Computed values

Calculations on Sr2TeCl2 in P-3m1, trigonal with PET-OMat-S+D3(BJ) (machine-learned potential) yield a volume of 31.4 Å3/atom. With r2SCAN+D3(BJ)-ATM+SOC, we obtain for IrAlO4 in I4_1md, tetragonal a volume of 9.7 Å3/atom.